Relaxed structures from a DFT study of Mn substituting for Ir at the coincidence interface of IrAl(110) with Ta-terminated WC-type TaN(0001)

They can include metastable forms and reference structures, such as a clean host or a free molecule. Learned potentials proposed many of the starting structures, and made any amorphous part.

A periodic cell (Al54Ir53MnN48Ta64), relaxed in r2SCAN with the first 50 atoms held:
220
Lattice="8.9807 4.2335 0 -8.9807 8.4671 0 -0.5475 1.3397 24.128" pbc="T T T"
Ir -3.8 4.729 0.184
Ir -0.781 4.679 0.174
Ir 2.305 4.663 0.249
Al 0.721 6.828 0.224
Al 3.76 6.801 0.234
Al -5.242 6.853 0.241
Al -2.272 6.851 0.223
Ir -0.743 9.007 0.238
Ir 2.211 8.989 0.209
Al -2.178 2.548 0.258
Al 0.869 2.566 0.292
Al 3.873 2.607 0.28
Ir 5.349 4.683 0.311
Ir 8.356 4.711 0.299
Ir -6.637 8.971 0.268
Ir -3.69 8.994 0.253
Al -2.155 11.092 0.263
Al 0.787 11.089 0.253
N 6.431 4.882 20.532
N 3.621 5.139 20.525
N 0.834 5.423 20.512
N -1.95 5.707 20.502
N -4.744 5.977 20.511
N 5.324 7.54 20.527
N 2.542 7.819 20.501
N -0.244 8.087 20.492
N -3.048 8.346 20.498
N -5.87 8.606 20.514
N 1.433 10.465 20.53
N -1.383 10.711 20.544
N 0.279 13.097 20.529
N 1.943 2.751 20.558
N -0.867 3.027 20.556
N -4.211 10.957 20.553
Ta -1.684 7.385 21.946
Ta 0.398 1.987 22.042
Ta 4.907 4.146 22.007
Ta 2.093 4.402 21.99
Ta -0.686 4.708 21.983
Ta -3.432 4.993 21.979
Ta 6.559 6.486 22.028
Ta 3.816 6.78 21.996
Ta 1.089 7.094 21.966
Ta -4.498 7.653 21.966
Ta -7.346 7.911 21.991
Ta 2.78 9.493 21.986
Ta -0.026 9.739 22.005
Ta -2.857 9.975 22.02
Ta -5.717 10.211 22.03
Ta -1.227 12.38 22.002
Al -2.233 4.695 2.311
Al 0.776 4.697 2.309
Al 3.759 8.933 2.332
Ir -0.7 2.58 2.404
Ir 2.309 2.575 2.426
Al 3.79 4.701 2.358
Al 6.798 4.704 2.399
Ir -6.695 6.837 2.42
Ir -3.713 6.83 2.393
Ir -0.728 6.817 2.369
Ir 2.267 6.817 2.366
Ir 5.271 6.819 2.386
Al -8.169 8.941 2.411
Al -5.18 8.944 2.401
Al -2.195 8.943 2.386
Al 0.777 8.939 2.358
Ir -3.676 11.048 2.454
Ir -0.694 11.063 2.451
Al -2.208 2.59 4.494
Al 0.794 2.588 4.506
Al 3.789 2.586 4.527
Ir -3.711 4.704 4.489
Ir -0.711 4.7 4.473
Ir 2.284 4.696 4.481
Ir 5.282 4.702 4.516
Ir 8.274 4.707 4.536
Al -5.205 6.817 4.516
Al -2.21 6.816 4.493
Al 0.787 6.817 4.478
Al 3.778 6.819 4.481
Ir -6.692 8.942 4.532
Ir -3.698 8.932 4.531
Ir -0.7 8.931 4.522
Ir 2.283 8.935 4.489
Al -2.196 11.049 4.542
Al 0.791 11.051 4.536
Ir -0.703 2.582 6.613
Ir 2.281 2.584 6.629
Al -2.195 4.705 6.593
Al 0.795 4.709 6.596
Al 3.776 4.708 6.616
Al 6.769 4.699 6.644
Ir -6.702 6.825 6.626
Ir -3.703 6.817 6.608
Ir -0.705 6.821 6.587
Ir 2.291 6.814 6.574
Ir 5.288 6.815 6.593
Al -5.211 8.926 6.649
Al -2.211 8.931 6.64
Ir -3.713 11.052 6.645
Ir -0.719 11.05 6.649
Al -8.199 8.926 6.652
Al 0.832 8.937 6.677
Al 3.749 8.937 6.66
Al -2.195 2.593 8.746
Ir -3.658 4.694 8.674
Ir -0.675 4.724 8.679
Ir 2.289 4.714 8.702
Ir 5.259 4.721 8.731
Al -2.188 6.818 8.732
Al 0.853 6.876 8.714
Al 3.762 6.879 8.719
Ir -3.737 8.919 8.737
Ir -0.725 8.927 8.717
Mn 2.304 8.918 8.697
Al 0.775 2.587 8.771
Al 3.751 2.578 8.795
Ir 8.254 4.687 8.755
Al -5.242 6.754 8.771
Ir -6.724 8.93 8.754
Al -2.243 11.036 8.813
Al 0.814 10.984 8.811
Al 0.903 8.907 10.743
Al -2.149 4.74 10.849
Ir -3.646 6.788 10.822
Ir -0.625 6.838 10.834
Al -2.202 8.889 10.845
Al 3.829 8.935 10.755
Ir -0.741 2.65 10.889
Ir 2.206 2.628 10.917
Al 0.791 4.738 10.867
Al 3.735 4.726 10.874
Al 6.704 4.726 10.887
Ir -6.696 6.766 10.916
Ir 2.344 6.83 10.87
Ir 5.293 6.865 10.88
Al -8.265 8.93 10.892
Al -5.245 8.905 10.876
Ir -3.811 11.069 10.938
Ir -0.81 11.025 10.952
Ta 0.533 2.067 13.247
Ta -3.511 4.934 13.239
Ta 6.679 6.534 13.232
Ta 3.821 6.77 13.219
Ta 0.962 7.012 13.204
Ta -1.856 7.283 13.219
Ta 2.668 9.436 13.241
Ta -0.114 9.732 13.233
Ta 5.044 4.219 13.279
Ta 2.191 4.469 13.261
Ta -0.669 4.701 13.25
Ta -4.594 7.588 13.254
Ta -7.323 7.908 13.295
Ta -2.867 10.024 13.26
Ta -5.64 10.293 13.26
Ta -1.119 12.418 13.3
N 1.994 2.79 14.724
N -0.825 3.036 14.711
N 3.669 5.166 14.738
N 0.837 5.422 14.722
N -1.99 5.673 14.714
N -4.795 5.936 14.716
N 5.33 7.517 14.7
N 2.506 7.781 14.686
N -0.302 8.055 14.687
N -3.09 8.339 14.72
N 1.402 10.452 14.719
N -1.379 10.736 14.73
N -4.179 11.007 14.733
N 6.493 4.909 14.753
N -5.873 8.619 14.752
N -8.664 8.885 14.761
Ta 1.027 7.09 16.145
Ta -1.777 7.356 16.149
Ta 0.483 2.074 16.178
Ta 4.975 4.189 16.18
Ta 2.16 4.45 16.166
Ta -0.654 4.709 16.156
Ta -3.464 4.969 16.152
Ta 6.653 6.566 16.169
Ta 3.839 6.826 16.156
Ta -4.577 7.623 16.166
Ta -7.376 7.892 16.183
Ta 2.712 9.468 16.155
Ta -0.087 9.738 16.159
Ta -2.887 10.009 16.171
Ta -5.691 10.278 16.179
Ta -1.197 12.392 16.189
N 1.969 2.777 17.636
N -0.841 3.04 17.63
N 6.46 4.894 17.64
N 3.65 5.155 17.629
N 0.842 5.42 17.616
N -1.963 5.684 17.609
N -4.766 5.951 17.611
N 5.333 7.536 17.62
N 2.529 7.802 17.609
N -0.274 8.07 17.605
N -3.078 8.337 17.613
N -5.883 8.602 17.629
N -8.691 8.866 17.641
N 1.411 10.451 17.62
N -1.393 10.717 17.629
N -4.201 10.981 17.635
Ta 0.466 2.064 19.097
Ta 4.956 4.177 19.095
Ta 2.148 4.441 19.084
Ta -0.654 4.708 19.074
Ta -3.454 4.977 19.069
Ta 6.639 6.561 19.089
Ta 3.838 6.827 19.074
Ta 1.039 7.096 19.06
Ta -1.76 7.363 19.056
Ta -4.566 7.628 19.07
Ta -7.378 7.891 19.088
Ta 2.727 9.48 19.07
Ta -0.077 9.746 19.076
Ta -2.886 10.007 19.086
Ta -5.7 10.268 19.094
Ta -1.212 12.385 19.097

A periodic cell (Al54Ir53MnN48Ta64, net moment 2.3 μB), relaxed in r2SCAN with the first 50 atoms held:
220
Lattice="8.9807 4.2335 0 -8.9807 8.4671 0 -0.5475 1.3397 24.128" pbc="T T T"
Ir -3.8 4.729 0.184
Ir -0.781 4.679 0.174
Ir 2.305 4.663 0.249
Al 0.721 6.828 0.224
Al 3.76 6.801 0.234
Al -5.242 6.853 0.241
Al -2.272 6.851 0.223
Ir -0.743 9.007 0.238
Ir 2.211 8.989 0.209
Al -2.178 2.548 0.258
Al 0.869 2.566 0.292
Al 3.873 2.607 0.28
Ir 5.349 4.683 0.311
Ir 8.356 4.711 0.299
Ir -6.637 8.971 0.268
Ir -3.69 8.994 0.253
Al -2.155 11.092 0.263
Al 0.787 11.089 0.253
N 6.431 4.882 20.532
N 3.621 5.139 20.525
N 0.834 5.423 20.512
N -1.95 5.707 20.502
N -4.744 5.977 20.511
N 5.324 7.54 20.527
N 2.542 7.819 20.501
N -0.244 8.087 20.492
N -3.048 8.346 20.498
N -5.87 8.606 20.514
N 1.433 10.465 20.53
N -1.383 10.711 20.544
N 0.279 13.097 20.529
N 1.943 2.751 20.558
N -0.867 3.027 20.556
N -4.211 10.957 20.553
Ta -1.684 7.385 21.946
Ta 0.398 1.987 22.042
Ta 4.907 4.146 22.007
Ta 2.093 4.402 21.99
Ta -0.686 4.708 21.983
Ta -3.432 4.993 21.979
Ta 6.559 6.486 22.028
Ta 3.816 6.78 21.996
Ta 1.089 7.094 21.966
Ta -4.498 7.653 21.966
Ta -7.346 7.911 21.991
Ta 2.78 9.493 21.986
Ta -0.026 9.739 22.005
Ta -2.857 9.975 22.02
Ta -5.717 10.211 22.03
Ta -1.227 12.38 22.002
Al -2.225 4.699 2.301
Al 0.781 4.703 2.306
Al 0.781 8.946 2.35
Al 3.763 8.937 2.323
Ir -0.693 2.585 2.405
Ir 2.313 2.58 2.434
Al 3.795 4.707 2.356
Al 6.802 4.71 2.396
Ir -6.69 6.841 2.423
Ir -3.709 6.835 2.392
Ir -0.724 6.824 2.367
Ir 2.271 6.823 2.368
Ir 5.277 6.824 2.386
Al -8.164 8.946 2.41
Al -5.175 8.95 2.4
Al -2.196 8.951 2.377
Ir -3.674 11.055 2.456
Ir -0.69 11.069 2.451
Al -2.196 2.596 4.488
Al 0.803 2.597 4.508
Al 3.799 2.596 4.528
Ir -3.695 4.712 4.476
Ir -0.702 4.712 4.471
Ir 2.292 4.712 4.489
Ir 5.29 4.713 4.518
Ir 8.286 4.715 4.539
Al -5.19 6.829 4.506
Al -2.2 6.827 4.483
Al 0.793 6.826 4.47
Al 3.788 6.827 4.474
Ir -6.682 8.946 4.541
Ir -3.687 8.942 4.531
Ir -0.698 8.942 4.512
Ir 2.292 8.945 4.491
Al -2.189 11.063 4.538
Al 0.799 11.063 4.529
Ir -0.695 2.593 6.613
Ir 2.295 2.599 6.633
Al -2.185 4.715 6.583
Al 0.802 4.717 6.592
Al 3.792 4.716 6.616
Al 6.788 4.714 6.644
Ir -6.682 6.831 6.631
Ir -3.686 6.832 6.606
Ir -0.692 6.839 6.588
Ir 2.301 6.832 6.583
Ir 5.296 6.827 6.594
Al -5.188 8.948 6.646
Al -2.188 8.949 6.642
Al 0.802 8.95 6.621
Al 3.804 8.948 6.595
Ir -3.694 11.066 6.646
Ir -0.698 11.065 6.65
Al -8.187 8.947 6.657
Al -2.182 2.605 8.746
Ir -3.663 4.713 8.668
Ir -0.681 4.729 8.667
Ir 2.299 4.735 8.702
Ir 5.282 4.73 8.732
Al -2.162 6.841 8.725
Al 0.821 6.844 8.714
Al 3.815 6.842 8.724
Ir -3.699 8.947 8.737
Ir 2.324 8.936 8.688
Al 0.786 2.602 8.77
Al 3.774 2.6 8.805
Ir 8.273 4.689 8.783
Al -5.174 6.831 8.771
Ir -6.69 8.953 8.751
Ir -0.689 8.98 8.755
Al -2.227 11.065 8.806
Al 0.812 11.063 8.795
Ir -3.605 6.808 10.811
Ir -0.61 6.837 10.828
Al 0.884 8.922 10.85
Al 3.888 8.971 10.835
Ir -0.729 2.684 10.887
Ir 2.22 2.66 10.912
Al -2.139 4.753 10.859
Al 0.799 4.758 10.868
Al 3.755 4.752 10.877
Al 6.737 4.759 10.906
Ir -6.674 6.785 10.867
Ir 2.357 6.87 10.858
Ir 5.306 6.889 10.87
Al -5.203 8.933 10.891
Al -2.183 8.904 10.875
Al -8.215 8.985 10.896
Ir -3.76 11.106 10.93
Mn -0.726 11.043 11.002
Ta 0.527 2.066 13.249
Ta -3.514 4.935 13.243
Ta 6.678 6.537 13.238
Ta 3.824 6.768 13.222
Ta 0.961 7.001 13.21
Ta -1.864 7.27 13.224
Ta -4.607 7.575 13.248
Ta 2.657 9.429 13.25
Ta 5.039 4.208 13.279
Ta 2.196 4.464 13.261
Ta -0.666 4.701 13.252
Ta -7.343 7.879 13.275
Ta -0.144 9.717 13.252
Ta -2.874 10.016 13.274
Ta -5.653 10.278 13.264
Ta -1.142 12.4 13.297
N 1.987 2.787 14.725
N -0.828 3.033 14.712
N 3.666 5.16 14.738
N 0.836 5.415 14.727
N -1.992 5.668 14.719
N -4.801 5.928 14.719
N 5.326 7.514 14.704
N 2.501 7.774 14.687
N -0.309 8.04 14.693
N -3.098 8.328 14.72
N -5.883 8.609 14.742
N 1.394 10.446 14.725
N -1.395 10.726 14.746
N -4.189 11.001 14.738
N 6.483 4.904 14.756
N -8.67 8.877 14.753
Ta 1.024 7.084 16.149
Ta 0.478 2.068 16.176
Ta 4.969 4.184 16.183
Ta 2.157 4.445 16.169
Ta -0.657 4.704 16.159
Ta -3.468 4.964 16.155
Ta 6.648 6.561 16.171
Ta 3.835 6.821 16.159
Ta -1.782 7.349 16.153
Ta -4.584 7.617 16.164
Ta -7.383 7.887 16.179
Ta 2.707 9.464 16.157
Ta -0.092 9.733 16.166
Ta -2.894 10.003 16.176
Ta -5.697 10.271 16.178
Ta -1.203 12.387 16.189
N 1.966 2.773 17.636
N -0.843 3.036 17.631
N 6.457 4.891 17.641
N 3.647 5.152 17.631
N 0.839 5.415 17.618
N -1.966 5.68 17.611
N -4.77 5.947 17.613
N 5.33 7.532 17.621
N 2.526 7.799 17.611
N -0.277 8.066 17.607
N -3.083 8.332 17.614
N -5.887 8.598 17.627
N -8.694 8.863 17.64
N 1.407 10.448 17.621
N -1.397 10.714 17.632
N -4.206 10.978 17.637
Ta 0.464 2.062 19.097
Ta 4.954 4.175 19.096
Ta 2.147 4.438 19.085
Ta -0.655 4.706 19.076
Ta -3.456 4.975 19.07
Ta 6.638 6.559 19.09
Ta 3.836 6.825 19.076
Ta 1.038 7.094 19.062
Ta -1.762 7.361 19.057
Ta -4.568 7.626 19.07
Ta -7.38 7.89 19.087
Ta 2.725 9.478 19.072
Ta -0.078 9.744 19.078
Ta -2.888 10.005 19.087
Ta -5.702 10.265 19.094
Ta -1.214 12.383 19.098

A periodic cell (Al54Ir53MnN48Ta64, net moment 2.9 μB), relaxed in r2SCAN with the first 50 atoms held:
220
Lattice="8.9807 4.2335 0 -8.9807 8.4671 0 -0.5475 1.3397 24.128" pbc="T T T"
Ir -3.8 4.729 0.184
Ir -0.781 4.679 0.174
Ir 2.305 4.663 0.249
Al 0.721 6.828 0.224
Al 3.76 6.801 0.234
Al -5.242 6.853 0.241
Al -2.272 6.851 0.223
Ir -0.743 9.007 0.238
Ir 2.211 8.989 0.209
Al -2.178 2.548 0.258
Al 0.869 2.566 0.292
Al 3.873 2.607 0.28
Ir 5.349 4.683 0.311
Ir 8.356 4.711 0.299
Ir -6.637 8.971 0.268
Ir -3.69 8.994 0.253
Al -2.155 11.092 0.263
Al 0.787 11.089 0.253
N 6.431 4.882 20.532
N 3.621 5.139 20.525
N 0.834 5.423 20.512
N -1.95 5.707 20.502
N -4.744 5.977 20.511
N 5.324 7.54 20.527
N 2.542 7.819 20.501
N -0.244 8.087 20.492
N -3.048 8.346 20.498
N -5.87 8.606 20.514
N 1.433 10.465 20.53
N -1.383 10.711 20.544
N 0.279 13.097 20.529
N 1.943 2.751 20.558
N -0.867 3.027 20.556
N -4.211 10.957 20.553
Ta -1.684 7.385 21.946
Ta 0.398 1.987 22.042
Ta 4.907 4.146 22.007
Ta 2.093 4.402 21.99
Ta -0.686 4.708 21.983
Ta -3.432 4.993 21.979
Ta 6.559 6.486 22.028
Ta 3.816 6.78 21.996
Ta 1.089 7.094 21.966
Ta -4.498 7.653 21.966
Ta -7.346 7.911 21.991
Ta 2.78 9.493 21.986
Ta -0.026 9.739 22.005
Ta -2.857 9.975 22.02
Ta -5.717 10.211 22.03
Ta -1.227 12.38 22.002
Al -2.229 4.692 2.302
Al 0.775 4.694 2.307
Al 3.759 8.93 2.323
Ir -0.698 2.576 2.405
Ir 2.309 2.571 2.435
Al 3.79 4.699 2.355
Al 6.798 4.701 2.395
Ir -6.695 6.832 2.424
Ir -3.714 6.827 2.393
Ir -0.729 6.815 2.368
Ir 2.266 6.815 2.369
Ir 5.273 6.817 2.386
Al -8.168 8.937 2.411
Al -5.18 8.941 2.401
Al -2.202 8.941 2.378
Al 0.775 8.937 2.35
Ir -3.679 11.045 2.457
Ir -0.696 11.06 2.451
Al -2.205 2.582 4.487
Al 0.793 2.581 4.508
Al 3.79 2.579 4.53
Ir -3.705 4.7 4.478
Ir -0.712 4.696 4.473
Ir 2.284 4.695 4.489
Ir 5.28 4.698 4.516
Ir 8.275 4.7 4.538
Al -5.201 6.814 4.512
Al -2.212 6.811 4.489
Al 0.782 6.811 4.471
Al 3.778 6.814 4.472
Ir -6.691 8.929 4.544
Ir -3.699 8.925 4.537
Ir -0.71 8.926 4.511
Ir 2.283 8.931 4.49
Al -2.2 11.046 4.538
Al 0.788 11.048 4.529
Ir -0.708 2.575 6.612
Ir 2.284 2.575 6.635
Al -2.202 4.696 6.59
Al 0.79 4.696 6.591
Al 3.778 4.694 6.612
Al 6.769 4.692 6.636
Ir -6.702 6.81 6.636
Ir -3.704 6.812 6.618
Ir -0.707 6.814 6.589
Ir 2.291 6.813 6.581
Ir 5.282 6.812 6.592
Al -2.215 8.926 6.646
Al 0.789 8.929 6.611
Al 3.792 8.929 6.598
Ir -0.717 11.043 6.649
Al -8.2 8.924 6.652
Al -5.199 8.924 6.663
Ir -3.708 11.038 6.653
Al -2.205 2.589 8.742
Ir -3.684 4.716 8.698
Ir -0.692 4.702 8.669
Ir 2.286 4.708 8.696
Ir 5.265 4.704 8.721
Al -2.183 6.803 8.748
Al 0.813 6.811 8.713
Al 3.805 6.819 8.718
Ir -0.7 8.923 8.714
Ir 2.299 8.913 8.686
Al 0.774 2.581 8.771
Al 3.759 2.566 8.799
Ir 8.246 4.694 8.754
Al -5.219 6.803 8.779
Ir -6.725 8.924 8.758
Ir -3.711 8.88 8.796
Al -2.242 11.029 8.818
Al 0.761 11.039 8.815
Al -2.145 4.726 10.848
Ir -0.624 6.816 10.817
Ir 2.357 6.838 10.85
Al 0.864 8.895 10.821
Al 3.857 8.926 10.823
Ir -0.743 2.648 10.884
Ir 2.21 2.632 10.911
Al 0.792 4.731 10.867
Al 3.743 4.723 10.88
Al 6.7 4.725 10.895
Ir -6.726 6.771 10.885
Mn -3.659 6.788 10.932
Ir 5.297 6.855 10.868
Al -8.276 8.941 10.9
Al -5.265 8.915 10.905
Al -2.144 8.897 10.867
Ir -0.81 11.029 10.948
Ir -3.81 11.077 10.937
Ta 0.53 2.072 13.248
Ta -0.667 4.712 13.244
Ta -3.519 4.938 13.226
Ta 6.682 6.533 13.233
Ta 3.824 6.769 13.219
Ta 0.975 7.02 13.208
Ta -1.832 7.297 13.226
Ta 2.68 9.448 13.243
Ta 5.043 4.215 13.285
Ta 2.193 4.472 13.261
Ta -4.604 7.611 13.271
Ta -7.331 7.907 13.29
Ta -0.109 9.742 13.252
Ta -2.87 10.014 13.258
Ta -5.647 10.296 13.266
Ta -1.124 12.416 13.302
N 1.993 2.795 14.726
N -0.824 3.039 14.708
N 3.67 5.166 14.739
N 0.838 5.422 14.72
N -1.987 5.679 14.712
N -4.791 5.938 14.717
N 5.331 7.519 14.697
N 2.51 7.784 14.687
N -0.295 8.061 14.694
N -3.09 8.34 14.719
N 1.403 10.457 14.724
N -1.385 10.736 14.734
N -4.179 11.008 14.733
N 6.492 4.909 14.754
N -5.882 8.623 14.757
N -8.666 8.887 14.761
Ta 1.029 7.092 16.148
Ta 0.482 2.076 16.178
Ta 4.975 4.19 16.183
Ta 2.161 4.452 16.168
Ta -0.653 4.711 16.154
Ta -3.461 4.972 16.151
Ta 6.653 6.568 16.168
Ta 3.841 6.828 16.156
Ta -1.776 7.358 16.152
Ta -4.577 7.625 16.17
Ta -7.378 7.894 16.185
Ta 2.714 9.47 16.156
Ta -0.086 9.74 16.164
Ta -2.888 10.011 16.172
Ta -5.691 10.28 16.181
Ta -1.198 12.394 16.19
N 1.969 2.779 17.636
N -0.841 3.042 17.629
N 6.461 4.895 17.641
N 3.651 5.157 17.63
N 0.842 5.421 17.616
N -1.962 5.685 17.609
N -4.765 5.952 17.612
N 5.334 7.537 17.619
N 2.53 7.804 17.609
N -0.272 8.071 17.606
N -3.077 8.338 17.615
N -5.884 8.604 17.63
N -8.691 8.868 17.641
N 1.411 10.453 17.621
N -1.394 10.718 17.63
N -4.201 10.982 17.636
Ta 0.466 2.065 19.098
Ta 4.956 4.178 19.096
Ta 2.148 4.441 19.084
Ta -0.653 4.709 19.074
Ta -3.454 4.978 19.069
Ta 6.639 6.562 19.089
Ta 3.838 6.828 19.075
Ta 1.04 7.096 19.061
Ta -1.76 7.364 19.057
Ta -4.566 7.629 19.071
Ta -7.378 7.892 19.089
Ta 2.727 9.481 19.071
Ta -0.076 9.746 19.078
Ta -2.886 10.007 19.087
Ta -5.7 10.269 19.095
Ta -1.212 12.385 19.098

A periodic cell (Al54Ir53MnN48Ta64, net moment 2.3 μB), relaxed in r2SCAN with the first 50 atoms held:
220
Lattice="8.9807 4.2335 0 -8.9807 8.4671 0 -0.5475 1.3397 24.128" pbc="T T T"
Ir -3.8 4.729 0.184
Ir -0.781 4.679 0.174
Ir 2.305 4.663 0.249
Al 0.721 6.828 0.224
Al 3.76 6.801 0.234
Al -5.242 6.853 0.241
Al -2.272 6.851 0.223
Ir -0.743 9.007 0.238
Ir 2.211 8.989 0.209
Al -2.178 2.548 0.258
Al 0.869 2.566 0.292
Al 3.873 2.607 0.28
Ir 5.349 4.683 0.311
Ir 8.356 4.711 0.299
Ir -6.637 8.971 0.268
Ir -3.69 8.994 0.253
Al -2.155 11.092 0.263
Al 0.787 11.089 0.253
N 6.431 4.882 20.532
N 3.621 5.139 20.525
N 0.834 5.423 20.512
N -1.95 5.707 20.502
N -4.744 5.977 20.511
N 5.324 7.54 20.527
N 2.542 7.819 20.501
N -0.244 8.087 20.492
N -3.048 8.346 20.498
N -5.87 8.606 20.514
N 1.433 10.465 20.53
N -1.383 10.711 20.544
N 0.279 13.097 20.529
N 1.943 2.751 20.558
N -0.867 3.027 20.556
N -4.211 10.957 20.553
Ta -1.684 7.385 21.946
Ta 0.398 1.987 22.042
Ta 4.907 4.146 22.007
Ta 2.093 4.402 21.99
Ta -0.686 4.708 21.983
Ta -3.432 4.993 21.979
Ta 6.559 6.486 22.028
Ta 3.816 6.78 21.996
Ta 1.089 7.094 21.966
Ta -4.498 7.653 21.966
Ta -7.346 7.911 21.991
Ta 2.78 9.493 21.986
Ta -0.026 9.739 22.005
Ta -2.857 9.975 22.02
Ta -5.717 10.211 22.03
Ta -1.227 12.38 22.002
Al -2.226 4.699 2.3
Al 0.78 4.702 2.307
Al 0.779 8.945 2.35
Al 3.762 8.937 2.322
Ir -0.694 2.585 2.405
Ir 2.312 2.58 2.434
Al 3.793 4.707 2.356
Al 6.801 4.709 2.396
Ir -6.691 6.841 2.423
Ir -3.71 6.836 2.391
Ir -0.725 6.823 2.367
Ir 2.27 6.823 2.368
Ir 5.276 6.823 2.385
Al -8.164 8.946 2.41
Al -5.176 8.95 2.4
Al -2.197 8.95 2.377
Ir -3.675 11.055 2.456
Ir -0.692 11.069 2.451
Al -2.198 2.596 4.487
Al 0.8 2.597 4.507
Al 3.798 2.595 4.529
Ir -3.698 4.713 4.473
Ir -0.704 4.711 4.472
Ir 2.291 4.711 4.489
Ir 5.287 4.712 4.518
Ir 8.283 4.714 4.537
Al -5.194 6.829 4.507
Al -2.203 6.827 4.483
Al 0.79 6.825 4.471
Al 3.785 6.826 4.473
Ir -6.683 8.945 4.542
Ir -3.691 8.942 4.533
Ir -0.701 8.941 4.511
Ir 2.29 8.944 4.489
Al -2.192 11.061 4.538
Al 0.797 11.062 4.528
Ir -0.7 2.594 6.612
Ir 2.291 2.598 6.632
Al -2.189 4.715 6.583
Al 0.798 4.715 6.594
Al 3.791 4.716 6.619
Al 6.777 4.713 6.642
Ir -6.687 6.83 6.632
Ir -3.691 6.837 6.608
Ir -0.697 6.834 6.586
Ir 2.299 6.831 6.583
Ir 5.292 6.826 6.591
Al -8.188 8.944 6.649
Al -2.201 8.949 6.643
Al 0.802 8.949 6.615
Al 3.8 8.948 6.591
Ir -3.696 11.066 6.649
Ir -0.701 11.063 6.648
Al -5.189 8.947 6.657
Al -2.196 2.606 8.743
Ir -3.669 4.713 8.659
Ir -0.686 4.728 8.673
Ir 2.295 4.734 8.7
Al -2.177 6.84 8.727
Al 0.822 6.837 8.713
Al 3.816 6.838 8.723
Ir -6.71 8.946 8.749
Ir -0.687 8.941 8.717
Ir 2.319 8.938 8.687
Al 0.783 2.605 8.775
Al 3.762 2.603 8.793
Ir 5.28 4.706 8.755
Ir 8.266 4.718 8.752
Al -5.175 6.836 8.764
Ir -3.705 8.984 8.778
Al -2.202 11.062 8.808
Al 0.79 11.059 8.815
Ir -3.619 6.806 10.812
Ir -0.614 6.844 10.825
Al 0.882 8.928 10.826
Al 3.886 8.967 10.837
Ir -0.74 2.673 10.883
Ir 2.236 2.652 10.899
Al 0.799 4.748 10.869
Al -2.145 4.758 10.857
Al 3.76 4.755 10.883
Al 6.728 4.763 10.9
Ir -6.652 6.784 10.87
Ir 2.356 6.865 10.854
Ir 5.301 6.902 10.873
Al -5.252 8.913 10.89
Al -2.161 8.905 10.885
Al -8.253 8.957 10.898
Ir -0.77 11.036 10.935
Mn -3.767 11.073 11.008
Ta 0.527 2.057 13.247
Ta -0.664 4.698 13.249
Ta -3.514 4.938 13.244
Ta 6.681 6.536 13.236
Ta 3.823 6.773 13.223
Ta 0.962 7.006 13.206
Ta -1.858 7.264 13.223
Ta -4.606 7.577 13.244
Ta 5.036 4.204 13.279
Ta 2.2 4.461 13.254
Ta -7.339 7.883 13.281
Ta 2.655 9.427 13.254
Ta -0.126 9.728 13.259
Ta -2.879 10.014 13.272
Ta -5.643 10.28 13.27
Ta -1.138 12.402 13.294
N 1.988 2.787 14.723
N -0.827 3.032 14.711
N 3.666 5.161 14.74
N 0.838 5.415 14.721
N -1.99 5.668 14.72
N -4.8 5.93 14.72
N 5.328 7.513 14.7
N 2.502 7.774 14.692
N -0.306 8.048 14.689
N -3.099 8.325 14.719
N -5.881 8.609 14.746
N 1.393 10.445 14.731
N -1.386 10.731 14.741
N -4.188 10.997 14.745
N 6.489 4.903 14.753
N -8.671 8.876 14.754
Ta 1.025 7.084 16.148
Ta 0.48 2.069 16.176
Ta 4.971 4.184 16.183
Ta 2.158 4.445 16.167
Ta -0.655 4.704 16.158
Ta -3.467 4.965 16.155
Ta 6.65 6.561 16.169
Ta 3.836 6.821 16.158
Ta -1.781 7.35 16.152
Ta -4.582 7.617 16.165
Ta -7.381 7.887 16.181
Ta 2.709 9.464 16.16
Ta -0.091 9.733 16.167
Ta -2.892 10.003 16.176
Ta -5.696 10.272 16.18
Ta -1.202 12.388 16.19
N 1.966 2.774 17.636
N -0.842 3.036 17.63
N 6.458 4.891 17.641
N 3.648 5.152 17.631
N 0.84 5.416 17.617
N -1.965 5.68 17.611
N -4.769 5.947 17.613
N 5.331 7.533 17.621
N 2.527 7.798 17.611
N -0.276 8.066 17.607
N -3.081 8.332 17.614
N -5.887 8.598 17.628
N -8.693 8.863 17.64
N 1.408 10.449 17.622
N -1.396 10.714 17.632
N -4.204 10.978 17.638
Ta 0.465 2.062 19.097
Ta 4.955 4.175 19.096
Ta 2.147 4.439 19.084
Ta -0.655 4.706 19.075
Ta -3.455 4.975 19.07
Ta 6.638 6.559 19.09
Ta 3.837 6.825 19.075
Ta 1.038 7.094 19.061
Ta -1.762 7.361 19.057
Ta -4.568 7.626 19.071
Ta -7.38 7.89 19.088
Ta 2.725 9.478 19.072
Ta -0.078 9.744 19.078
Ta -2.888 10.005 19.087
Ta -5.702 10.266 19.094
Ta -1.213 12.383 19.098
